{"compound": "MnGe", "space_group": "No. 198", "method": "MACE-MPA-0 (machine-learned potential)", "volume per atom [Å3/atom]": 13.4}
{"compound": "(11-20)-oriented BePdF6 surface", "space_group": "No. 148", "system": "12.0-Å-thick slab", "method": "LDA", "ionisation energy [eV]": 9.42}
{"compound": "ordered PbS0.5Se0.5", "space_group": "No. 123", "system": "Cl dopant on a S site, site fraction 1/8", "method": "rev-vdW-DF2", "calculated ε(lowest unoccupied) − ε(highest occupied) [eV]": 0.000}
{"compound": "(001)-oriented β-SbO2 surface", "system": "9.2-Å-thick slab", "method": "PW91", "work function Φ [eV]": 5.12}
{"compound": "(010)-oriented TaNbCN surface", "space_group": "No. 8", "system": "7.5-Å-thick slab", "method": "r²SCAN", "density of states within about 0.2 eV of the Fermi energy [states/eV per atom]": 0.639}
{"compound": "rock-salt NaBr", "space_group": "No. 225", "method": "PBEsol", "a-axis length [angstrom]": 5.916, "density [g/cm3]": 3.301, "average nearest-neighbor distance ⟨dNN⟩ [angstrom]": 2.958, "minimum interatomic distance [angstrom]": 2.958, "measured": "a = 5.977 Å (cubic), density = 3.205 g/cm³ (cubic, 290.65 K)"}
{"compound": "NaHS", "space_group": "No. 11", "system": "neutral vacant H site, vs. pure elements, 36 atoms/cell", "method": "PBEsol", "defect formation enthalpy ΔHf [eV]": 1.65}
{"compound": "HfZr3S2Se4Te2", "system": "2D sheet", "method": "optB88-vdW", "remark": "doubtful: it includes the strain energy of another functional's geometry", "mixing enthalpy ΔH_mix with respect to Hf2SSe2Te and Zr2SSe2Te in the same 2D structure [meV/atom]": -1.350}
{"compound": "Ge5Si", "space_group": "No. 44", "method": "PBE", "a-axis length [angstrom]": 4.042, "unit-cell edge length b [angstrom]": 12.12, "unit-cell edge length c [angstrom]": 5.707}
{"compound": "TiO2", "space_group": "Pnma", "system": "Br substituting for O (2-fold site), 1 in 16", "method": "WC", "remark": "doubtful: it includes the strain energy of another functional's geometry", "ΔE_sub [eV]": 2.92}
{"compound": "Zn5S3SeTe", "space_group": "Imm2", "system": "neutral Zn vacancy (site 2 of 5), 30-atom cell, from the pure elements", "method": "r²SCAN", "defect formation enthalpy ΔHf [eV]": 2.31}
{"compound": "WMo3S3Se5", "space_group": "No. 156", "method": "SCAN", "calculated widest band gap in the vicinity of the Fermi level [eV]": 0.422, "calculated ε(lowest unoccupied) − ε(highest occupied) [eV]": 0.422}
{"compound": "H2CdGeO4", "space_group": "Pm", "system": "neutral Cd vacancy, 32-atom cell, from the pure elements", "method": "vdW-DF-cx", "remark": "doubtful: it includes the strain energy of another functional's geometry", "defect formation enthalpy ΔHf [eV]": 4.71}
{"compound": "OsO2", "space_group": "P42/mnm", "system": "Bi substituting for Os, 1 in 8", "method": "revPBE", "density of states within about 0.4 eV of the Fermi energy [states/eV per atom]": 0.552}
{"compound": "(0001)-oriented alpha-quartz GeO2 surface", "system": "9.5-Å-thick slab", "method": "PBEsol", "specific surface energy [J/m²]": 0.66}
{"compound": "Co", "space_group": "Fm-3m", "system": "(001) surface, 8.7 Å film", "method": "PBEsol", "work function Φ [eV]": 4.80, "measured": "Co (fcc, Fm-3m): work function = 5 eV"}
{"compound": "MoSi4C5", "space_group": "No. 160", "method": "PET-MAD-S 1.6 (machine-learned potential)", "bulk modulus B [GPa]": 207}
{"compound": "ZrWC2", "space_group": "P-6m2", "system": "(11-20) surface, 7.6 Å film", "method": "PBEsol", "average nearest-neighbor distance ⟨dNN⟩ [angstrom]": 2.109, "slab thickness d between the centres of the outermost atoms [angstrom]": 6.367, "minimum interatomic distance [angstrom]": 1.979}
{"compound": "(110)-oriented D03 TaW3 surface", "system": "9.0-Å-thick slab", "method": "EAM (force field)", "specific surface energy [J/m²]": 2.41}
{"compound": "NbWSe4", "space_group": "No. 187", "method": "GFN1-xTB (tight binding)", "density of states within about 0.4 eV of the Fermi energy [states/eV per atom]": 0.547}
{"compound": "Mg2SSe", "space_group": "R3m", "system": "(11-20) surface, 4.1 Å film", "method": "PBEsol+D3(BJ)", "remark": "doubtful: it includes the strain energy of another functional's geometry", "specific surface energy [J/m²]": 0.68}
{"compound": "Au2P3", "space_group": "No. 12", "system": "Cd dopant on an Au site (2-fold site), site fraction 1/12", "method": "PBE+D3", "remark": "doubtful: it includes the strain energy of another functional's geometry", "ΔE_sub [eV]": 0.20}
{"compound": "(010)-oriented Nb3WSi8 surface", "space_group": "No. 71", "system": "8.1-Å-thick slab", "method": "PBE", "average nearest-neighbor distance ⟨dNN⟩ [angstrom]": 2.545, "slab thickness d between the centres of the outermost atoms [angstrom]": 6.410, "minimum interatomic distance [angstrom]": 2.522}
{"compound": "(100)-oriented NdAu2Si2 surface", "space_group": "No. 139", "system": "4.3-Å-thick slab", "method": "PBEsol", "remark": "not the ground state", "specific surface energy [J/m²]": 1.25}